HSE06 run on Au3InSn3 (space group R-3) finished: calculated bandgap = 0.00 eV